First-principles data

AcHAt2 (R3m); r²SCAN+rVV10; me*: 0.54 m_e
Na2CdThS4 (P2/m); DFT (r2SCAN); me*: 1.00 m_e
HfNF (P21/c); DFT (r2SCAN); me*: 0.97 m_e
Cs2HgBr4 (Pnma); r²SCAN+rVV10; me*: 0.58 m_e
Li2NiSnO4 (I-4m2); r²SCAN+U; me*: 0.44 m_e
Cs(H3PO4)(H2PO4) (P21/c); DFT (r2SCAN); me*: 0.51 m_e
NaAg5Cl12 (P-1); r²SCAN+rVV10; me*: 22.00 m_e
NH4Sn(HPO4)F (Pnma); r²SCAN+rVV10; me*: 0.68 m_e